DFT results

SnTe (space group Cmcm) by r2SCAN with spin-orbit coupling => inversion energy by r2SCAN (negative if inverted) 1.27 eV